When Pa<sub>2</sub>Fe<sub>2</sub>Ge<sub>2</sub>C [C2/m, monoclinic] is calculated with r²SCAN, the NN Fe–C separation is 1.80 Å, the NN Fe–Ge separation is 2.38 Å and the NN Pa–C separation is 2.58 Å. We ran r²SCAN on Zn<sub>2</sub>GaAsO<sub>6</sub> [C2/c, monoclinic] and found that its NN As–O separation is 1.77 Å, its NN Ga–O separation is 1.92 Å and its NN Zn–O separation is 1.92 Å.